B₃InN₄ (No. 215), 12 GPa by HSE06+BSE → ground-state direct-exciton binding energy 0.285 eV, refractive index n at 589 nm with electron-hole interaction 2.365
LiNbO3-type O₃TiZn (No. 161), -4.5% uniaxial strain parallel to [0001] by HSE06+BSE → ground-state direct-exciton binding energy 0.461 eV, lowest optically allowed excitonic transition energy 4.206 eV, refractive index n at 589 nm with electron-hole interaction 2.480
CaTlO6I (P312), on the lattice of BaTlO6I by HSE06+BSE → ground-state direct-exciton binding energy 0.776 eV
ordered Hf₀.₇₅Ti₀.₂₅O₂ (No. 215) by HSE06+BSE → ground-state direct-exciton binding energy 0.766 eV, lowest optically allowed excitonic transition energy 4.548 eV, refractive index n at 589 nm with electron-hole interaction 2.323
AlB5N6 (P3m1), at 2.5 GPa by HSE06+BSE → ground-state direct-exciton binding energy 0.806 eV, lowest optically allowed excitonic transition energy 5.479 eV, refractive index n at 589 nm with electron-hole interaction 2.205
F₆SrTi (No. 148) by HSE06+BSE → ground-state direct-exciton binding energy 3.979 eV, lowest optically allowed excitonic transition energy 4.364 eV, refractive index n at 589 nm with electron-hole interaction 1.532
ScAlO3 (P21/m), +3% biaxial strain in the (100) plane, other dimensions held by HSE06+BSE → ground-state direct-exciton binding energy 1.373 eV, lowest optically allowed excitonic transition energy 5.254 eV, refractive index n at 589 nm with electron-hole interaction 1.941
ordered Hf₀.₅Zr₀.₅O₂ (No. 119), +1.5% biaxial strain in (001), no Poisson relaxation by HSE06+BSE → ground-state direct-exciton binding energy 0.593 eV, lowest optically allowed excitonic transition energy 5.187 eV, refractive index n at 589 nm with electron-hole interaction 2.118
SrHe2TiF6 (Fm-3m) by HSE06+BSE → ground-state direct-exciton binding energy 3.897 eV, lowest optically allowed excitonic transition energy 4.534 eV, refractive index n at 589 nm with electron-hole interaction 1.532
Ba₄BrCl₃Se₂ (No. 8) by G0W0+BSE → ground-state direct-exciton binding energy 0.627 eV, refractive index n at 589 nm with electron-hole interaction 2.031
BrCl₂Rb₃ (No. 164) by HSE06+BSE → ground-state direct-exciton binding energy 1.039 eV, lowest optically allowed excitonic transition energy 4.577 eV, refractive index n at 589 nm with electron-hole interaction 1.720
LuO₄Ta (No. 13) by HSE06+BSE (remark: doubtful) → ground-state direct-exciton binding energy 1.100 eV, lowest optically allowed excitonic transition energy 5.183 eV, refractive index n at 589 nm with electron-hole interaction 2.180
BaF₄Ge (No. 38) by HSE06+BSE → ground-state direct-exciton binding energy 1.710 eV, lowest optically allowed excitonic transition energy 4.205 eV, refractive index n at 589 nm with electron-hole interaction 1.784
Li₇O₆Ta (No. 146), +1.2% uniaxial strain parallel to [0001] by G0W0+BSE → ground-state direct-exciton binding energy 1.924 eV, lowest optically allowed excitonic transition energy 5.298 eV, refractive index n at 589 nm with electron-hole interaction 1.900
BiCl₆InNa₂ (No. 146) by HSE06+BSE → ground-state direct-exciton binding energy 0.900 eV, lowest optically allowed excitonic transition energy 2.976 eV, refractive index n at 589 nm with electron-hole interaction 2.293
ClO₂Rb (No. 63) by HSE06+BSE → ground-state direct-exciton binding energy 3.410 eV, lowest optically allowed excitonic transition energy 3.799 eV